Simulation summary

The (110) surface of LaIrP (I41md) (4.4 Å film) was studied in PBEsol, where its vacuum work function equals 2.97 eV.